{"compound": "La15MoO16Se4S8", "space_group": "Pmm2", "method": "r²SCAN", "volume per atom [Å³/atom]": 20.5}